Calculated properties

Q: What does HSE06 hybrid DFT give for Si on In's site next to interstitial O in bixbyite In2O3 in Ia-3 (charge +2, spin 1/2, on the In site with 6 O at a mean 2.19 Å, about C1 symmetry, nucleus: In with 6 O at 2.10 to 2.31 Å, 3.22 Å from the atom with the most spin) (remark: the isotropic part lacks core polarization)?
A: The smallest-magnitude principal value of the ¹¹⁵In hyperfine tensor is -24.6 MHz, the A(¹¹⁵In) principal value (second largest in magnitude) is -30.7 MHz and the largest-magnitude principal value of the ¹¹⁵In hyperfine tensor is -31.4 MHz.